First-principles data

Task: estimate the GGA-PBEsol result for Bi2ScAlO6 (space group R3, No. 146) ((0001)-plane biaxial strain: -0.75%).
Answer: average volume per atom 12.1 Å³/atom